DFT results

Crystal; System; Method; Remark; e²Qq/h (¹⁴N) [MHz]; net unpaired spin inside the atomic Voronoi polyhedron [electrons]
2H-AlN; W_Al defect, charge 0, spin 3/2, about Cs symmetry, nucleus: N with 3 Al at 1.87 to 1.89 Å and 1 W at 2.00 Å, 2.0 Å from the atom with the most spin, mean of 2 alike; r2SCAN on HSE06 geometries; the ground state is unsure; -0.57; 0.130